{"compound": "Cs2LiAlCl6", "space_group": "No. 225", "method": "DFT (LDA)", "electron effective mass m* [m₀]": 0.52}
{"compound": "Hf3ZrCN3", "space_group": "Pm-3m", "system": "+0.8% biaxial strain in the (110) plane", "method": "DFT-PBEsol", "remark": "without LO-TO splitting", "highest-frequency Γ mode without LO–TO splitting [cm-1]": 572}
{"compound": "NiAs-type IrSn", "system": "at a pressure of 6 GPa", "method": "PET-OMat-S (machine-learned potential)", "remark": "without LO-TO splitting", "highest-frequency Γ mode without LO–TO splitting [cm-1]": 185}
{"compound": "RbKNa2Se2", "space_group": "No. 99", "method": "TM", "volume [A^3/atom]": 29.2}
{"compound": "NiAuIn2", "space_group": "R3m", "method": "DFT-r2SCAN", "formation energy from the elements [eV atom⁻¹]": 0.09}
{"compound": "Ca2CuAuGa", "space_group": "Cm", "method": "DFT-PBEsol", "density of states N(E) averaged over approximately EF ± 0.4 eV [states/eV per atom]": 0.505, "highest phonon frequency at q = 0 for the cell used in the calculation [cm-1]": 210.5, "ΔH_mix relative to Ca2Cu2Ga (Immm) and Ca2Au2Ga (Immm) [meV per atom]": -19.24}
{"compound": "Rh2Fe3", "space_group": "I4/mmm", "method": "WC", "density of states N(E) averaged over approximately EF ± 0.2 eV [states/eV per atom]": 0.863, "spin polarization ratio near the Fermi energy [%]": -68.97, "highest spin magnetic moment among all atomic sites [μ_B]": 3.163}
{"compound": "Ga2Te5", "space_group": "No. 87", "method": "DFT-PBEsol", "remark": "doubtful: two programs disagree under PBEsol", "phonon thermal conductivity κph in the plane normal to c at room temperature [W/mK]": 2.135}
{"compound": "Ti6ZnSi", "space_group": "No. 200", "method": "DFT-PBEsol", "Hill-averaged Poisson ratio": 0.273, "speed of sound (longitudinal, polycrystalline) [km/s]": 6.582, "transverse wave speed cT in a polycrystalline solid [km/s]": 3.675, "elastic Debye temperature θD [K]": 490.8}
{"compound": "MoCl6", "space_group": "No. 162", "system": "at a pressure of 1 GPa", "method": "PET-OMAD-S+D3(BJ) (machine-learned potential)", "volume [A^3/atom]": 21.5}
{"compound": "LiC", "space_group": "Immm", "method": "DFT-HSE06", "calculated min. direct gap [eV]": 4.765}
{"compound": "Sr2CuO2Cl", "space_group": "No. 166", "method": "DFT-PBEsol", "calculated band gap Eg [eV]": 2.46}